polar orthorhombic (Pca21) HfO2 with Ba on 3.12% of the cation sites and compensating vacancies on 1.56% of the O sites (clamped to the polar phase's (111) plane at -3% biaxial strain, in its own lowest orientation, one quasi-random Hf31BaO63 cell) was studied in LDA (remark: not checked against measurements), where its min(a_pc, b_pc, c_pc) equals 4.926 Å, its intermediate pseudocubic lattice parameter equals 4.966 Å and its largest of the three pseudocubic cell lengths equals 5.136 Å.
Within r2SCAN+rVV10, antipolar orthorhombic (Pbca) HfO2 with Zn on 9.38% of the cation sites and compensating vacancies on 4.69% of the O sites (stress-free, one quasi-random Hf29Zn3O61 cell) (remark: not checked against measurements) is found to have a min(a_pc, b_pc, c_pc) of 5.007 Å, an intermediate pseudocubic lattice parameter of 5.067 Å and a largest of the three pseudocubic cell lengths of 5.168 Å.
Sm-doped, O-deficient tetragonal ZrO₂ (P42/nmc) with Sm on 12.5% of cation sites and compensating vacancies on 3.12% of O sites (σ = 0, single SQS configuration, Zr₂₈Sm₄O₆₂) was studied in r2SCAN (remark: not checked against measurements), where its min(a_pc, b_pc, c_pc) equals 5.162 Å, its intermediate pseudocubic lattice parameter equals 5.163 Å and its largest of the three pseudocubic cell lengths equals 5.193 Å.
Within PBEsol, HfO₂ with the monoclinic P21/c structure, Sr acceptors on 3.12% of the cation sublattice, O-site vacancies (1.56%) providing charge compensation (ε_xx = ε_yy = -3% referred to the polar phase's (001) plane, this phase's own lowest-energy orientation, one SQS realization, Hf₃₁SrO₆₃) (remark: not checked against measurements) is found to have a min(a_pc, b_pc, c_pc) of 4.872 Å, an intermediate pseudocubic lattice parameter of 5.083 Å and a largest of the three pseudocubic cell lengths of 5.400 Å.
Pbca-HfO₂ (antipolar orthorhombic polymorph) (polar-phase (011) in-plane lattice, ε_∥ = +1%, this phase in its lowest-energy epitaxial orientation) was studied in LDA (remark: not checked against measurements), where its min(a_pc, b_pc, c_pc) equals 4.951 Å, its intermediate pseudocubic lattice parameter equals 5.011 Å and its largest of the three pseudocubic cell lengths equals 5.234 Å.
Within PBEsol, V-doped monoclinic ZrO₂ (P21/c) with 12.5% of cation sites doped and charge-compensating cation vacancies on 3.12% of cation sites (σ = 0, single SQS configuration, Zr₂₇V₄O₆₄) (remark: not checked against measurements) is found to have a min(a_pc, b_pc, c_pc) of 5.090 Å, an intermediate pseudocubic lattice parameter of 5.145 Å and a largest of the three pseudocubic cell lengths of 5.335 Å.
Within LDA, antipolar orthorhombic (Pbca) HfO2 with Zr on 25% of the cation sites (stress-free, one quasi-random Hf24Zr8O64 cell) is found to have a min(a_pc, b_pc, c_pc) of 4.958 Å, an intermediate pseudocubic lattice parameter of 5.008 Å and a largest of the three pseudocubic cell lengths of 5.185 Å.
Within PBEsol, tetragonal (P42/nmc) HfO2 with Al on 6.25% of the cation sites and compensating vacancies on 1.56% of the O sites (clamped to the polar phase's (111) plane at 0% biaxial strain, in its own lowest orientation, one quasi-random Hf30Al2O63 cell) (remark: not checked against measurements; the tetragonal cell is distorted, and is tetragonal only on average) is found to have a min(a_pc, b_pc, c_pc) of 5.044 Å, an intermediate pseudocubic lattice parameter of 5.049 Å and a largest of the three pseudocubic cell lengths of 5.191 Å.
Within r2SCAN+rVV10, tetragonal (P42/nmc) HfO₂ co-doped with Y on 6.25% and Ce on 3.12% of the cation sites, with compensating vacancies on 1.56% of the O sites (σ = 0, single SQS configuration, Hf₂₉Y₂CeO₆₃) is found to have a min(a_pc, b_pc, c_pc) of 5.087 Å, an intermediate pseudocubic lattice parameter of 5.096 Å and a largest of the three pseudocubic cell lengths of 5.163 Å.
Ba-doped, O-deficient tetragonal HfO₂ (P42/nmc) with Ba on 6.25% of cation sites and compensating vacancies on 3.12% of O sites (σ = 0, single SQS configuration, Hf₃₀Ba₂O₆₂) was studied in LDA (remark: not checked against measurements; the tetragonal cell is distorted, and is tetragonal only on average), where its min(a_pc, b_pc, c_pc) equals 5.052 Å, its intermediate pseudocubic lattice parameter equals 5.076 Å and its largest of the three pseudocubic cell lengths equals 5.130 Å.
Within r2SCAN, antipolar orthorhombic (Pbca) Hf0.5Zr0.5O2 with Si on 6.25% of the cation sites (clamped to the polar phase's (111) plane at 0% biaxial strain, in its own lowest orientation, one quasi-random Hf15Zr15Si2O64 cell) (remark: not checked against measurements) is found to have a min(a_pc, b_pc, c_pc) of 5.032 Å, an intermediate pseudocubic lattice parameter of 5.075 Å and a largest of the three pseudocubic cell lengths of 5.232 Å.
Within PBEsol, tetragonal (P42/nmc) ZrO₂ doped with 6.25 at.% Ge (cation basis) (ε_xx = ε_yy = -2% referred to the polar phase's (001) plane, this phase's own lowest-energy orientation, one SQS realization, Zr₃₀Ge₂O₆₄) (remark: not checked against measurements) is found to have a min(a_pc, b_pc, c_pc) of 4.932 Å, an intermediate pseudocubic lattice parameter of 5.108 Å and a largest of the three pseudocubic cell lengths of 5.173 Å.
Within r2SCAN, the antipolar Pbca polymorph of HfO₂ co-substituted with yttrium (3.12% of metal sites) and scandium (3.12% of metal sites) and compensated by oxygen vacancies (1.56% of oxygen sites) (σ = 0, single SQS configuration, Hf₃₀YScO₆₃) (remark: not checked against measurements) is found to have a min(a_pc, b_pc, c_pc) of 5.018 Å, an intermediate pseudocubic lattice parameter of 5.084 Å and a largest of the three pseudocubic cell lengths of 5.234 Å.
tetragonal (P42/nmc) ZrO2 with Al on 6.25% of the cation sites, Ga on 6.25% of the cation sites and compensating vacancies on 3.12% of the O sites (stress-free, one quasi-random Zr28Al2Ga2O62 cell) was studied in LDA (remark: not checked against measurements; the tetragonal cell is distorted, and is tetragonal only on average), where its min(a_pc, b_pc, c_pc) equals 5.005 Å, its intermediate pseudocubic lattice parameter equals 5.029 Å and its largest of the three pseudocubic cell lengths equals 5.107 Å.
monoclinic (P21/c) Hf0.5Zr0.5O2 with Ca on 6.25% of the cation sites and Nb on 12.5% of the cation sites (stress-free, one quasi-random Hf13Zr13Nb4Ca2O64 cell) was studied in HSE06 (remark: not checked against measurements), where its min(a_pc, b_pc, c_pc) equals 5.135 Å, its intermediate pseudocubic lattice parameter equals 5.187 Å and its largest of the three pseudocubic cell lengths equals 5.306 Å.
Within LDA, monoclinic (P21/c) ZrO₂ where Al and Ge occupy 12.5% and 6.25% of the cation sites and compensating vacancies occupy 3.12% of the O sites (σ = 0, single SQS configuration, Zr₂₆Al₄Ge₂O₆₂) (remark: not checked against measurements) is found to have a min(a_pc, b_pc, c_pc) of 5.048 Å, an intermediate pseudocubic lattice parameter of 5.087 Å and a largest of the three pseudocubic cell lengths of 5.227 Å.